Calculated properties

Ge4SnSi2C in No. 6 / DFT-r2SCAN / average Si nearest-neighbor distance 2.102 angstrom / average Sn nearest-neighbor distance 2.492 angstrom